Simulation summary

hexagonal lanthanum sesquioxide, N–N defect pair (N_{O}–N_{O}), charge +2, spin 1, on the O site with 6 La at a mean 2.73 Å and the O site with 4 La at a mean 2.39 Å, about Cs symmetry by DD-PBE0 on HSE06 geometries -> spin population summed over all La atoms 0.23 electrons, spin population summed over all N atoms 1.65 electrons, spin population summed over all O atoms 0.12 electrons